Within r2SCAN, Ni2GaSi in P4/mmm is found to have a density of states N(E) averaged over approximately EF ± 0.4 eV of 0.244 states/eV per atom.

Within r2SCAN, a neutral Ti vacancy in Ti6PdAu in Pm-3 (32-atom cell) is found to have a density of states N(E) averaged over approximately EF ± 0.4 eV of 1.176 states/eV per atom.

The (110) facet of Fr2TeS2 in Cmc21 (6.4 Å slab) was studied in r2SCAN, where its calculated lowest direct bandgap equals 2.119 eV.

Within r2SCAN, Au substituting for Pd (next to 7 Al, 1 Hf and 6 Pd) in HfPd3Al2 in P-3m1 (1 in 18) is found to have a density of states N(E) averaged over approximately EF ± 0.4 eV of 0.430 states/eV per atom.